| compound | space group | system | functional | remark | result |
|---|---|---|---|---|---|
| Fr6At2Br3 | C2/m | - | r2SCAN+rVV10 | - | electrons outside the atoms per formula unit 0.27 |
| AuTa2S4 | Imm2 | - | r2SCAN | - | permittivity at 633 nm (ε1) 8.5; permittivity at 633 nm (ε2) 6.5 |
| Na6ZnSn2 | C2/m | 119Sn Mössbauer resonance | r2SCAN | - | isomer shift against CaSnO3 or SnO2 (Sn) 1.93 mm/s; quadrupole splitting (Sn) 0.27 mm/s; field gradient Vzz (Sn) -3.23 ×10²¹ V/m²; field gradient's asymmetry (Sn) 0.25 |
| LiInPaSe3 | P21/m | - | r2SCAN+rVV10 | - | field gradient Vzz (Li) 0.046 ×10²¹ V/m²; field gradient's asymmetry (Li) 0.47; quadrupole coupling size (Li) 0.044 MHz; highest NQR line (Li) 0.023 MHz; field gradient Vzz (In) 2.46 ×10²¹ V/m²; field gradient's asymmetry (In) 0.99 |
| Nb6NiRh | Pm-3 | - | r2SCAN | - | nearest neighbours (Nb–Nb) 2.55 Å; nearest neighbours (Nb–Ni) 2.85 Å; nearest neighbours (Nb–Rh) 2.86 Å |
| Cs2Na2NpTe4 | C2/m | - | r2SCAN+rVV10 | - | mean Bader charge (Cs) 0.77 e; mean Bader charge (Na) 0.80 e; mean Bader charge (Np) 1.74 e; mean Bader charge (Te) -1.22 e |
| La2OS2 | P21/c | - | r2SCAN | - | energy of formation -3.00 eV/atom |
| CaCu4Al8 | I4/mmm | - | r2SCAN | - | bulk modulus 105 GPa |
| RaMn(CO3)F2 | P63/m | - | r2SCAN+U | - | energy of formation -2.71 eV/atom |
| Ca2As2Te | I4/mmm | - | r2SCAN+rVV10 | - | electrons per atom (filled shells, Te 5p) 5.3; band centre from the Fermi level (filled shells, Te 5p) -2.63 eV |
| MgInSn | I4mm | - | r2SCAN | elastically unstable | density 5.83 g/cm³ |
| Fe3PtAl4 | Pmmm | - | r2SCAN | - | net moment 0.00 μB/atom |
| SrGaWO5 | C2/c | - | r2SCAN+U | - | sizes of spin moments (with spin-orbit coupling, W) 0.44 μB |
| La6YMg5 | Cmmm | - | r2SCAN | - | plasma frequency 2.26 eV; rms Fermi velocity 2.50 ×10⁵ m/s; resistivity times mean free path 25.6 ×10⁻¹⁶ Ω m²; lowest plasma frequency 2.14 eV; highest plasma frequency 2.38 eV; resistivity times mean free path along best axis 22.3 ×10⁻¹⁶ Ω m² |
| Na2BaCd2Sn2 | R-3m | - | r2SCAN | - | states at the Fermi level 0.12 per eV per atom |
| La2MgZnTe5 | Cmc21 | - | r2SCAN+rVV10 shifted to the HSE06 gap | - | refractive index at long wavelengths 3.10; electronic permittivity 9.59; refractive index at 589 nm 3.57; birefringence at long wavelengths 0.043; birefringence at 589 nm 0.031; onset of direct absorption at 1 per μm 1.61 eV |
| Pb2Te3 | C2/c | - | r2SCAN+rVV10 | - | hole mass (at 11° from a) 0.15 m_e; hole mass (along b) 0.40 m_e; hole mass (at 11° from the normal to the ab plane) 1.0 m_e |
| β-GeSe2 | - | - | r2SCAN+rVV10 | - | bulk modulus 14 GPa |
| Zr3Cu4Zn4 | C2/m | - | r2SCAN | - | volume 15.5 Å³/atom |
| Hf3Zr3MnSb2 | P-62m | - | r2SCAN | - | electrons per atom (filled shells, Hf 5d) 3.1; band centre from the Fermi level (filled shells, Hf 5d) -1.78 eV; electrons per atom (filled shells, Zr 4d) 3.2; band centre from the Fermi level (filled shells, Zr 4d) -1.79 eV; electrons per atom (filled shells, Mn 3d) 5.7; band centre from the Fermi level (filled shells, Mn 3d) -2.48 eV |
| YTiSbO6 | P-31c | - | r2SCAN | - | field gradient Vzz (Sb) 2.64 ×10²¹ V/m²; field gradient's asymmetry (Sb) 0.00; quadrupole coupling size (Sb) 34.7 MHz; highest NQR line (Sb) 10.4 MHz; field gradient Vzz (O) 6.36 ×10²¹ V/m²; field gradient's asymmetry (O) 0.54 |
| RbBeInCl4 | P21/m | - | r2SCAN+rVV10 | - | energy of formation -1.72 eV/atom |
| Y2NiZn2 | C2/m | - | r2SCAN | - | unscreened plasma energy of free electrons 3.49 eV; least unscreened plasma energy over polarisations 2.63 eV; lowest plasmon 13.26 eV; plasmonic quality −ε1/ε2 at 633 nm 0.51; sunlight absorbed by an opaque piece 37 %; daylight through a 10 nm film 33 % |
| Bi6Ti3TeO18 | P1 | - | r2SCAN | - | electron density of states mass 1.8 m_e; effective density of conduction states at 300 K 5.8e+19 per cm³; distance to the next conduction band 0.79 eV; hole mass 6.3 m_e; hole density of states mass 12 m_e; effective density of valence states at 300 K 9.9e+20 per cm³ |